r2SCAN+rVV10 run on rhombohedral Ga3Bi2 [R-3c] finished: states at the Fermi level = 0.34 per eV per atom
r2SCAN run on cubic Ca3PdN [Pm-3m] finished: states at the Fermi level = 0.47 per eV per atom
r2SCAN run on cubic LaYRuPd [F-43m] finished: states at the Fermi level = 0.57 per eV per atom
r2SCAN+rVV10 run on rhombohedral Rb3TlPu3Se8 [R-3m] finished: states at the Fermi level = 0.64 per eV per atom
r2SCAN run on orthorhombic SrCuPu2N4 [Cmcm] finished: states at the Fermi level = 0.47 per eV per atom
r2SCAN run on orthorhombic Ta2PtCu [Pmm2] finished: states at the Fermi level = 0.63 per eV per atom
r2SCAN run on tetragonal YMg4 [I4/m] finished: states at the Fermi level = 0.54 per eV per atom
r2SCAN run on Sr3Ag4Zn4 [Immm] finished: states at the Fermi level = 0.52 per eV per atom
r2SCAN run on Sc6GeAs2S3 [C2/m] finished: states at the Fermi level = 0.29 per eV per atom
r2SCAN run on tetragonal Au2Zn2In [P4/mbm] finished: states at the Fermi level = 0.28 per eV per atom
r2SCAN run on orthorhombic Sr3Ag2Au9 [Immm] finished: states at the Fermi level = 0.25 per eV per atom
r2SCAN run on tetragonal BaMg2CoGa [P4/mmm] finished: states at the Fermi level = 0.30 per eV per atom
r2SCAN run on Ni4Zn3Al [P4/mmm] finished: states at the Fermi level = 0.38 per eV per atom
r2SCAN+rVV10 run on AgCuPSe4 [I-4] finished: states at the Fermi level = 0.88 per eV per atom
r2SCAN run on orthorhombic MgZn2Ga7 [Cmmm] finished: states at the Fermi level = 0.32 per eV per atom
r2SCAN run on cubic AuZr2S4 [Fd-3m] finished: states at the Fermi level = 0.47 per eV per atom